formula, space group, system, method, ⁶⁹Ga quadrupolar coupling constant CQ [MHz], spin density integrated over the atom's Voronoi cell [electrons]
wurtzite GaN, P63mc, "Li on Ga's site next to interstitial H, charge +1, spin 1, about Cs symmetry, nucleus: Ga with 4 N at 1.91 to 1.99 Å and 1 Li at 2.59 Å, 1.99 Å from the atom with the most spin, mean of 2 alike", PBEsol on HSE06 geometries, 14.0, 0.001
β-Ga2O3, C2/m, "Al on Ga's site next to Zn on Ga's site, charge +1, spin 1, on the Ga site with 4 O at a mean 1.84 Å and the Ga site with 6 O at a mean 2.00 Å, about C1 symmetry, nucleus: Ga with 4 O at 1.82 to 1.92 Å, 1.92 Å from the atom with the most spin", r2SCAN on HSE06 geometries, 27.6, -0.006